According to r2SCAN, the (311) surface of V3Zn3N [Fd-3m] has a surface energy γ of 2.10 J/m^2. At the r2SCAN level, the (0 1 1) face of Ag8Zn3Sc4TiF28 [No. 6] (remark: perhaps lowered by a distortion) shows a surface energy γ of 0.34 J/m^2. At the r2SCAN level, the (001) surface of Gd3Zn11 [Immm] shows a surface energy γ of 1.27 J/m^2. At the r2SCAN+rVV10 level, the (0 0 1) face of Zr5N2 [No. 15] shows a surface energy γ of 2.44 J/m^2.